Simulation summary

r²SCAN run on NiPd2Sn (space group P4/mmm, no. 123) finished: density of states at the Fermi level with spin-orbit coupling = 0.34 per eV per atom
HSE run on ClLaO4Tc (space group C2/m, no. 12) finished: computed lowest direct bandgap = 1.81 eV
r²SCAN run on Co2Ga5Hf (space group I4/mmm, no. 139) finished: volume = 14.2 A^3/atom
r²SCAN+rVV10 run on BaSe2 (space group I4/mmm, no. 139) finished: electron density-of-states effective mass = 1.5 m_0, CB effective density of states at 300 K = 4.4e+19 cm^-3, gap to the next-higher conduction band = 0.27 eV, valence-band hole effective mass = 0.91 m_0, density of states effective mass of holes = 3.1 m_0, effective density of states for holes at T = 300 K = 1.4e+20 cm^-3